Within r2SCAN, ScHf2TiN5 (space group Cm) is found to have an energy above the convex hull of competing phases of 26 meV per atom and a cohesive energy of 6.94 eV atom⁻¹. Within r2SCAN, Eu2CdAs2 (space group Cmc2_1) is found to have a formation energy from the elements of -1.15 eV atom⁻¹. Within the learned potential PET-OMATPES, at its own relaxed structure and not DFT's, CsHgFeF6 (space group F-43m) is found to have a volume V after geometry optimisation with a machine-learned force field of 17.42 A^3/atom, a ML-potential energy of formation for structures optimised with the same potential of -2.353 eV atom⁻¹ and a ML-potential decomposition energy (negative if stable, all structures relaxed with the same potential) of 61 meV per atom. LuFeCo (space group Imma) was studied in PBE, where its calculated E_g equals 0.00 eV.